ordered Ta$_{0.5}$Nb$_{0.5}$Co$_{2}$ (P$\bar{3}$m1); MACE-MPA-0 (machine-learned potential); volume 12.8 Å³/atom
ruthenium cobalt platinum silicide RuCoPtSi$_{6}$ (Imm2), (100) biaxial strain, ε = -1%; CHGNet 0.3.0 (machine-learned potential) (remark: doubtful: it relaxed to a cell whose proportions differ from the given one's by over 8%); volume 14.4 Å³/atom
PbAgOF (P4/nmm); SevenNet-0 (machine-learned potential); volume 16.3 Å³/atom
tantalum tungsten molybdenum sulfide TaW$_{2}$MoS$_{8}$ (P3m1), +3% strain applied along the [1$\bar{1}$00] axis; GFN1-xTB (tight binding) (remark: doubtful: it relaxed to a cell whose proportions differ from the given one's by over 8%); volume 17.4 Å³/atom
Ni-Al compound NiAl$_{5}$ (R$\bar{3}$c); MACE-MPA-0 (machine-learned potential); volume 14.7 Å³/atom
CsCl-type CsBr (Pm-3m), -1.2% biaxial strain in the (110) plane; DFT-LDA; volume 35.5 Å³/atom
cesium tungsten oxide CsW$_{3}$O$_{9}$ (P6/mmm), external pressure of 2.5 GPa; DFT (PBEsol); volume 13.9 Å³/atom
Dy-Fe-Ni compound DyFeNi$_{4}$ (P$\bar{6}$m2); PET-OMat-S (machine-learned potential); volume 13.7 Å³/atom